MgPb2SnTeS3 [Pm]
functional: LDA (VWN)
remark: doubtful: it includes the strain energy of another functional's geometry
energy of mixing from MgPb2SnTe4 and MgPb2SnS4 in the P2/m structure: 33.69 meV/atom